We ran r2SCAN meta-GGA on MgPdZnIn (space group Pmmm) and found that its reflectance (450 nm) is 65 %, its reflectance (550 nm) is 68 %, its reflectance (633 nm) is 75 % and its reflectance (650 nm) is 75 %.
We ran r2SCAN meta-GGA on Ti5Fe6Al (space group Immm) and found that its reflectance (450 nm) is 61 %, its reflectance (550 nm) is 58 %, its reflectance (633 nm) is 57 % and its reflectance (650 nm) is 56 %.
We ran r2SCAN meta-GGA on Zr3Ag2 (space group I4/mmm) and found that its reflectance (450 nm) is 52 %, its reflectance (550 nm) is 57 %, its reflectance (633 nm) is 55 % and its reflectance (650 nm) is 56 %.
We ran r2SCAN meta-GGA on Pd4In3Al (space group R3) and found that its reflectance (450 nm) is 52 %, its reflectance (550 nm) is 58 %, its reflectance (633 nm) is 60 % and its reflectance (650 nm) is 59 %.
We ran r2SCAN meta-GGA on NiCu2Zn6 (space group P-3m1) and found that its reflectance (450 nm) is 65 %, its reflectance (550 nm) is 62 %, its reflectance (633 nm) is 56 % and its reflectance (650 nm) is 57 %.
We ran r2SCAN meta-GGA on Sr2RhPd3Ga4 (space group P-4m2) and found that its reflectance (450 nm) is 55 %, its reflectance (550 nm) is 67 %, its reflectance (633 nm) is 68 % and its reflectance (650 nm) is 68 %.
We ran r2SCAN meta-GGA on Ti2Pd4Zn3 (space group C2/m) and found that its reflectance (450 nm) is 51 %, its reflectance (550 nm) is 53 %, its reflectance (633 nm) is 54 % and its reflectance (650 nm) is 54 %.
We ran r2SCAN meta-GGA on Y3Cu6Sn5 (space group Immm) and found that its reflectance (450 nm) is 49 %, its reflectance (550 nm) is 52 %, its reflectance (633 nm) is 57 % and its reflectance (650 nm) is 57 %.
We ran r2SCAN meta-GGA on IrGa2Al6 (space group P-62m) and found that its reflectance (450 nm) is 67 %, its reflectance (550 nm) is 67 %, its reflectance (633 nm) is 65 % and its reflectance (650 nm) is 64 %.
We ran r2SCAN meta-GGA on Zr2MoRu (space group P4/mmm) and found that its reflectance (450 nm) is 48 %, its reflectance (550 nm) is 54 %, its reflectance (633 nm) is 58 % and its reflectance (650 nm) is 59 %.
We ran r2SCAN meta-GGA on Mn3NiAl4 (space group P4/mmm) and found that its reflectance (450 nm) is 46 %, its reflectance (550 nm) is 49 %, its reflectance (633 nm) is 53 % and its reflectance (650 nm) is 54 %.
We ran r2SCAN meta-GGA on NiRh4Ga3 (space group R-3m) and found that its reflectance (450 nm) is 55 %, its reflectance (550 nm) is 54 %, its reflectance (633 nm) is 54 % and its reflectance (650 nm) is 54 %.
We ran r2SCAN meta-GGA on CaHfTiIr2 (space group I-4m2) and found that its reflectance (450 nm) is 44 %, its reflectance (550 nm) is 43 %, its reflectance (633 nm) is 46 % and its reflectance (650 nm) is 47 %.
We ran r2SCAN meta-GGA on Ag4Al3 (space group P-1) and found that its reflectance (450 nm) is 69 %, its reflectance (550 nm) is 73 %, its reflectance (633 nm) is 74 % and its reflectance (650 nm) is 74 %.
We ran r2SCAN meta-GGA on Cu2AgAu4 (space group Pbam) and found that its reflectance (450 nm) is 50 %, its reflectance (550 nm) is 62 %, its reflectance (633 nm) is 70 % and its reflectance (650 nm) is 72 %.
We ran r2SCAN meta-GGA on SrCuP2 (space group Fmm2) and found that its reflectance (450 nm) is 31 %, its reflectance (550 nm) is 35 %, its reflectance (633 nm) is 35 % and its reflectance (650 nm) is 34 %.
When ScIn2F6 (space group P-1) is calculated with r2SCAN meta-GGA, the reflectance (450 nm) is 25 %, the reflectance (550 nm) is 37 %, the reflectance (633 nm) is 37 % and the reflectance (650 nm) is 37 %.
When ZrPd3Au3 (space group P6_3/m) is calculated with r2SCAN meta-GGA, the reflectance (450 nm) is 51 %, the reflectance (550 nm) is 57 %, the reflectance (633 nm) is 60 % and the reflectance (650 nm) is 61 %.
We ran r2SCAN meta-GGA on Sc2Pt4InSi (space group Amm2) and found that its reflectance (450 nm) is 42 %, its reflectance (550 nm) is 48 %, its reflectance (633 nm) is 49 % and its reflectance (650 nm) is 49 %.
When Y2ZrPd5Al2 (space group P4/mbm) is calculated with r2SCAN meta-GGA, the reflectance (450 nm) is 35 %, the reflectance (550 nm) is 46 %, the reflectance (633 nm) is 56 % and the reflectance (650 nm) is 56 %.
When Sr3Au3Sn2 (space group Cmcm) is calculated with r2SCAN meta-GGA, the reflectance (450 nm) is 47 %, the reflectance (550 nm) is 51 %, the reflectance (633 nm) is 52 % and the reflectance (650 nm) is 52 %.
When LaZn3 (space group Cmcm) is calculated with r2SCAN meta-GGA, the reflectance (450 nm) is 64 %, the reflectance (550 nm) is 63 %, the reflectance (633 nm) is 62 % and the reflectance (650 nm) is 62 %.
We ran r2SCAN meta-GGA on MgPd2Zn2 (space group P4/mbm) and found that its reflectance (450 nm) is 54 %, its reflectance (550 nm) is 57 %, its reflectance (633 nm) is 57 % and its reflectance (650 nm) is 58 %.
We ran r2SCAN meta-GGA on Y3Zn2Al7 (space group R-3m) and found that its reflectance (450 nm) is 61 %, its reflectance (550 nm) is 63 %, its reflectance (633 nm) is 64 % and its reflectance (650 nm) is 64 %.
When Hf2Al3 (space group P4/m) is calculated with r2SCAN meta-GGA, the reflectance (450 nm) is 50 %, the reflectance (550 nm) is 53 %, the reflectance (633 nm) is 54 % and the reflectance (650 nm) is 54 %.
When YAu3Al3 (space group P2_1/m) is calculated with r2SCAN meta-GGA, the reflectance (450 nm) is 52 %, the reflectance (550 nm) is 51 %, the reflectance (633 nm) is 50 % and the reflectance (650 nm) is 51 %.
When Cu5P (space group Cmmm) is calculated with r2SCAN meta-GGA, the reflectance (450 nm) is 49 %, the reflectance (550 nm) is 49 %, the reflectance (633 nm) is 59 % and the reflectance (650 nm) is 61 %.
When CaPd2GeSi (space group P4/nmm) is calculated with r2SCAN meta-GGA, the reflectance (450 nm) is 54 %, the reflectance (550 nm) is 68 %, the reflectance (633 nm) is 73 % and the reflectance (650 nm) is 75 %.
When La3Cu2In3 (space group C2/m) is calculated with r2SCAN meta-GGA, the reflectance (450 nm) is 51 %, the reflectance (550 nm) is 60 %, the reflectance (633 nm) is 59 % and the reflectance (650 nm) is 59 %.
When ZrRh5In4 (space group P4/mmm) is calculated with r2SCAN meta-GGA, the reflectance (450 nm) is 42 %, the reflectance (550 nm) is 46 %, the reflectance (633 nm) is 48 % and the reflectance (650 nm) is 49 %.
When LaMnNiSi2 (space group I-4m2) is calculated with r2SCAN meta-GGA, the reflectance (450 nm) is 46 %, the reflectance (550 nm) is 49 %, the reflectance (633 nm) is 47 % and the reflectance (650 nm) is 48 %.
We ran r2SCAN meta-GGA on CaMg2Pd2As2 (space group R-3m) and found that its reflectance (450 nm) is 36 %, its reflectance (550 nm) is 35 %, its reflectance (633 nm) is 43 % and its reflectance (650 nm) is 43 %.